First-principles data

formula & case & method & result \\
\hline
clean (112̄0)-oriented InN surface & reaction Si (adatom) + In (top layer) → Si (top layer) + In (adatom) (an adatom's exchange into the top layer), 1.40 nm² cell & r²SCAN+rVV10 & lower-bound estimate of the transition structure's imaginary frequency 143 cm^-1 \\
NH₂/H-terminated Si(100)-(2×1) (one of each per dimer, all NH₂ on one side of the row) & etch step (*Si)2(*SiH)Si(NH2) + HF(g) + H2O(g) → (*Si)2SiF(NH2) + *SiH2 + H2O(g) (HF breaking the Si-Si dimer bond, with H2O as the proton's relay), 1.18 nm² cell & r²SCAN+rVV10 & TS imag. freq. (lower limit) 412 cm^-1 \\